First-principles data

- stillwellite-type LaBSiO5 (P31, trigonal), neutral interstitial He atom, 24-atom supercell, elemental reference states: AM05 (remark: doubtful: it includes the strain energy of another functional's geometry) formation energy 0.99 eV
- Ba2LaYSe4 (P2/m), neutral Y-on-Ba antisite (site 2 of 2), 32-atom cell, from the pure elements: N12 (remark: doubtful: it includes the strain energy of another functional's geometry) formation energy 1.10 eV
- HfMn4In (F-43m, cubic), neutral vacant In site, 24-atom supercell, elemental reference states: hybrid DFT (HSE06) (remark: doubtful: it includes the strain energy of another functional's geometry) formation energy 2.28 eV
- La2Y3LuO9 (P3m1, trigonal), neutral vacant La site (site 1 of 2), 45-atom supercell, elemental reference states: OFR2 (remark: doubtful: it includes the strain energy of another functional's geometry) formation energy 12.90 eV